According to r2SCAN meta-GGA, tetragonal TaAsO5 [P4/nmm, tetragonal] (remark: doubtful: two programs disagree under PBEsol) has an avg. NN distance r_NN of 1.719 angstrom, a smallest first-neighbour distance of oxygen of 1.672 angstrom and a maximum distance from O to its first-shell neighbors of 2.127 angstrom.
At the r2SCAN meta-GGA level, β-MoGe2 [I4/mmm, tetragonal] (+1.6% strain along the [001] axis, no transverse cell relaxation) shows an avg. NN distance r_NN of 2.686 angstrom, a smallest first-neighbour distance of germanium of 2.678 angstrom and a maximum distance from Ge to its first-shell neighbors of 2.822 angstrom.
According to HSE06 hybrid DFT, rhombohedral Mg2Zn2S3Te [R3m, rhombohedral] (+1.5% (0001) biaxial strain, out-of-plane dimension fixed) has an avg. NN distance r_NN of 2.440 angstrom, a smallest first-neighbour distance of zinc of 2.354 angstrom and a maximum distance from Zn to its first-shell neighbors of 2.465 angstrom.
According to r2SCAN meta-GGA, monoclinic WP2 (+3% strain along the [100] axis, no transverse cell relaxation) has an avg. NN distance r_NN of 2.416 angstrom, a smallest first-neighbour distance of phosphorus of 2.230 angstrom and a maximum distance from P to its first-shell neighbors of 2.789 angstrom.
According to r2SCAN+rVV10, orthorhombic MnSiO3 [Pmma, orthorhombic] (at the lattice parameters of CuSiO3) has an avg. NN distance r_NN of 1.700 angstrom and an average distance from the Mn site to its 4 nearest neighbors of 2.020 angstrom.
At the r2SCAN meta-GGA level, rhombohedral Ga3B4P7 [R3m, rhombohedral] (at the lattice parameters of Ga3B4As7) shows an avg. NN distance r_NN of 2.139 angstrom and an average distance from the P site to its 4 nearest neighbors of 2.249 angstrom.
At the HSE06 hybrid DFT level, open-framework Si (Si24) [Cmcm] (+1.6% uniaxial strain along [010], other dimensions held) shows an avg. NN distance r_NN of 2.361 angstrom, a smallest first-neighbour distance of silicon of 2.360 angstrom and a maximum distance from Si to its first-shell neighbors of 2.397 angstrom.
At the r2SCAN meta-GGA level, Ta4FeCo [I422] (+4.5% shear strain between [110] and [001]) shows an avg. NN distance r_NN of 2.551 angstrom, a smallest first-neighbour distance of tantalum of 2.544 angstrom and a maximum distance from Ta to its first-shell neighbors of 3.269 angstrom.
According to r2SCAN meta-GGA, rhombohedral In7NAs6 [R3m, rhombohedral] (at the lattice parameters of In7NP6) has an avg. NN distance r_NN of 2.470 angstrom and an average distance from the As site to its 4 nearest neighbors of 2.541 angstrom.
At the r2SCAN meta-GGA level, orthorhombic Hg2Zn3S4Se [Imm2, orthorhombic] (at the lattice parameters of Cd2Zn3S4Se) shows an avg. NN distance r_NN of 2.395 angstrom and an average distance from the Hg site to its 4 nearest neighbors of 2.568 angstrom.
According to r2SCAN meta-GGA, IrSn2 [I4/mcm] (on the lattice of CoSn2) has an avg. NN distance r_NN of 2.730 angstrom and an average distance from the Ir site to its 10 nearest neighbors of 2.733 angstrom.
According to r2SCAN meta-GGA, trigonal Cd5HgSe4Te2 [P3m1, trigonal] (+4.5% strain along the [11-20] axis, no transverse cell relaxation) has an avg. NN distance r_NN of 2.714 angstrom, a smallest first-neighbour distance of cadmium of 2.685 angstrom and a maximum distance from Cd to its first-shell neighbors of 2.873 angstrom.